Simulation summary

Formula  System  Method  Remark  Result
free-standing (100)-cut slab of Pbca TiO₂ (brookite) containing 6 layers of metal atoms  indexed on a 9.2 × 5.4 × 5.1 Å cell, with 1 × (3 O replaced by 2 N) on each face per 28 Å² cell  r2SCAN+rVV10  not checked against measurements  E_surf (mean of both faces, relative to the crystal and free NH3 and H2O at 0 K) 4.0 J m⁻²; energy of the substituted film plus released H₂O minus that of the bare film plus consumed NH₃, per 3 O replaced by 2 N 4.657 eV; abs(E_vac(top face) − E_vac(bottom face)) 0.00 eV; ionization potential change ΔI compared with the bare slab (bulk valence band top to vacuum level, both faces averaged) -1.31 eV
Mn-doped, O-deficient tetragonal HfO₂ (P42/nmc) with Mn on 9.38% of cation sites and compensating vacancies on 4.69% of O sites  stress-free, one quasi-random Hf29Mn3O61 cell  r2SCAN+rVV10  this method missed its lab check; the polar phase is strongly distorted; the tetragonal cell is distorted, and is tetragonal only on average  total energy difference with respect to the polar Pca2_1 polymorph -11.1 meV per formula unit